* zinc-blende cadmium(II) sulfide [F-43m]: TASK average electron effective mass 0.21 m_0 [measured: CdS (phase not stated): electron mass 0.21 m_e (averaged effective mass)]
* Ti5In3 [Cmmm]: hybrid DFT (HSE06) θD from the mean sound velocity 355.3 K